Computed values

Q: What does r²SCAN give for Au in an interstitial position in beta-Si3N4 [P63/m] (in the q = +1 charge state)?
A: The on-site IFC of Au (softest axis) is 2.2 eV/Å², the intermediate principal on-site spring constant k_mid of gold is 9.7 eV/Å² and the on-site force constant of Au along the stiffest direction is 9.7 eV/Å².